DFT results

1. Ni5Pt3Si4 (I-42m): PBEsol longitudinal acoustic velocity (polycrystalline average) 5.095 km/s, aggregate shear-wave velocity VS 2.190 km/s, Debye temperature derived from elastic moduli 310.7 K
2. AuBiTe (P2_13): PET-OMat-S (machine-learned potential) longitudinal acoustic velocity (polycrystalline average) 2.496 km/s, aggregate shear-wave velocity VS 0.874 km/s, Debye temperature derived from elastic moduli 96.60 K